Computed values

Within r2SCAN, CaNiGeSi [Cmcm] is found to have a bare Drude plasma energy of 4.97 eV, a lowest principal unscreened plasma frequency of 4.05 eV, a lowest plasmon energy of 15.96 eV, a solar absorptance α_s (opaque) of 45 %, a visible light transmittance of a 10 nm film of 40 % and an energy width ΔE of the hyperbolic window of 0.00 eV.